First-principles data

crystal, system, method, remark, NQCC C_Q for Ga-71 [MHz]
a-InGaZnO4 at a low density of 5.53 g/cm³, "Ga atom (bonded to 4 O at 1.83 to 1.87 Å), melt-quench model no. 8, without defects", LAK on r2SCAN geometries, such values missed their lab check; a learned potential made the glass, -14.5